Computed values

| formula | symmetry | functional | result |
|---|---|---|---|
| FeVO3 | P21/c | r²SCAN+U | bulk modulus 164 GPa |
| BCo2NiY | P4/mmm, No. 123 | r2SCAN | absorption of a small sphere in water (400 to 700 nm) 17 μm²/μm³; absorption of a small sphere in water (700 to 1350 nm) 4.4 μm²/μm³ |